Crystal, Case, Theory, Remark, Enthalpy at 298 K relative to the separated reactants [kJ/mol]
exit-channel complex of the gas-phase W(CH3)6 + AlH3 → WH(CH3)5 + AlH2(CH3) ligand exchange, singlet, PBE0-D3(BJ)//ωB97X-D3(BJ), not checked against measurements, -185.0